- Rb2S3 (rubidium sulfide) (space group Cmc2_1): GGA-PBE ρ_calc 2.76 g/cm³, energy above the convex hull of competing phases -15 meV per atom, E_coh 2.94 eV/atom [experiment: density 2.68 g/cm³]
- EuYF5 (space group P4/nbm): r²SCAN ρ_calc 6.10 g/cm³, energy above the convex hull of competing phases 12 meV per atom, E_coh 5.84 eV/atom
- LiMg2InTe4 (lithium magnesium indium telluride) (space group Cmc2_1): r²SCAN+rVV10 ρ_calc 4.28 g/cm³, E_coh 3.12 eV/atom
- CuPt-ordered In0.5Ga0.5Sb: r²SCAN+rVV10 ρ_calc 5.63 g/cm³, energy above the convex hull of competing phases 24 meV per atom, E_coh 3.00 eV/atom
- Li3Ag2F10 (space group Cmm2): r²SCAN ρ_calc 3.58 g/cm³, energy above the convex hull of competing phases 73 meV per atom, E_coh 3.15 eV/atom
- CoFeVO4 (cobalt iron vanadium oxide) (space group Imma): r²SCAN+U ρ_calc 5.08 g/cm³, energy above the convex hull of competing phases 9 meV per atom
- Mg3V2O8 (magnesium vanadium oxide) (space group R-3m): r²SCAN ρ_calc 3.53 g/cm³, energy above the convex hull of competing phases 19 meV per atom, E_coh 5.68 eV/atom [experiment: Mg3V2O8 (orthorhombic, Cmce): density 3.473 g/cm³ (calculated from X-ray cell)]
- B6S (space group R-3m): r²SCAN ρ_calc 2.59 g/cm³, energy above the convex hull of competing phases 35 meV per atom, E_coh 5.98 eV/atom
- KBCl4 (space group Cc): GGA-PBE ρ_calc 1.80 g/cm³, energy above the convex hull of competing phases -34 meV per atom, E_coh 3.51 eV/atom
- intermetallic CsAu2Bi (space group I4_1/amd): r²SCAN+rVV10 ρ_calc 7.94 g/cm³, energy above the convex hull of competing phases 192 meV per atom, E_coh 2.87 eV/atom, density of states at the Fermi energy 0.14 per eV per atom
- intermetallic MnPtBeGa (space group I-4m2): r²SCAN ρ_calc 10.51 g/cm³, E_coh 4.33 eV/atom, density of states at the Fermi energy 0.315 per eV per atom
- Co(OH)2 (space group P-3m1): r²SCAN+rVV10 ρ_calc 3.96 g/cm³, energy above the convex hull of competing phases 50 meV per atom, E_coh 4.16 eV/atom [experiment: density 3.81 g/cm³ (β, C6 type)]